First-principles data

BEEF-vdW on rev-vdW-DF2 geometries predicts that an ordered monolayer of the amine C4H11N (R-NH2 → RNH2*, R = butyl) on bare Re(0001) (remark: this kind of calculation missed its lab check) has an optimal packing density among 3.81, 4.36 and 5.08 (lowest energy per molecule) of 3.81 molecules/nm².

r²SCAN+rVV10 on rev-vdW-DF2 geometries gives an ordered monolayer of the phosphonic acid C11H25O3P (R-PO(OH)2 → RPO3H* + H*, R = undecyl, H* on a surface anion) on adsorbate-free wurtzite-structure ZnO(10-10) (remark: this kind of calculation missed its lab check; at one density or more, a proton has passed between the heads, so the equation gives their average form; at one density or more, protons moved, so the layer isn't quite the equation's product) an optimal packing density among 2.39, 2.98 and 3.98 (lowest energy per molecule) of 2.39 molecules/nm².